Calculated properties

At the vdW-DF-cx level, trigonal Ba2CaS3 (barium calcium sulfide) (P-3m1) shows a computed largest energy gap near the Fermi level of 2.134 eV and a computed energy separation between the highest filled and lowest empty states of 2.134 eV.
According to HSE06 hybrid DFT, As substituting for O (site 1 of 3) in BaTiV2O8 (C2/m) (1 in 32) has a computed largest energy gap near the Fermi level of 1.510 eV, a computed energy separation between the highest filled and lowest empty states of 1.169 eV, a net spin magnetization integrated over the cell of 1 μ_B and a highest spin magnetic moment among all atomic sites of 0.694 μ_B.